r2SCAN+rVV10 run on BiAgCu [P-1, no. 2] finished: average volume per atom = 21.3 Å³ per atom
r2SCAN+rVV10 run on Bi2Hg3P4 [P31m, no. 157] finished: D_calc = 8.15 g/cm3, formation energy with respect to competing phases = 145 meV per atom, cohesive energy Ec = 2.24 eV per atom
r2SCAN+rVV10 run on RuSF2 [Pc, no. 7] finished: average volume per atom = 14.7 Å³ per atom
r2SCAN meta-GGA run on SnCaGe6Se8 [Immm, no. 71] finished: K0 = 60 GPa
r2SCAN meta-GGA run on GaPd6Sb2 [P-62m, no. 189] finished: theoretical E_gap = 0.00 eV
DFT (PBEsol) run on Ti4B2N [C2/m, no. 12] finished: D_calc = 4.85 g/cm3, formation energy with respect to competing phases = 17 meV per atom, DOS at EF = 0.60 per eV per atom
r2SCAN+U run on PdFeF4 [P-3, no. 147] finished: net magnetization = 0.28 μB/atom
r2SCAN meta-GGA run on Ti2RaSb2 [I4/mmm, no. 139] finished: ΔHf = -0.74 eV per atom